Ca1 S6 Sn1 Zr2 in P4/mmm, tetragonal; SevenNet-l3i5 (machine-learned potential); atomic volume 24.7 Å^3/atom